Compound	Space group	System	Functional	Result
SnGaIn₃Se₃S	No. 205	-	a learned potential, on slabs that it relaxed and DFT didn't	mean surface energy of the equilibrium shape, from slabs that a learned potential relaxed and DFT didn't 0.70 J/m²; share of the equilibrium shape on its main form of face, from slabs that a learned potential relaxed and DFT didn't 44 %; flatness of the equilibrium shape, from slabs that a learned potential relaxed and DFT didn't 1; elongation of the equilibrium shape, from slabs that a learned potential relaxed and DFT didn't 1; sphericity of the equilibrium shape, from slabs that a learned potential relaxed and DFT didn't 0.96
ordered Ge₀.₇₅Si₀.₂₅	No. 156	(112̄0) facet	r2SCAN	surface energy 1.1 J/m2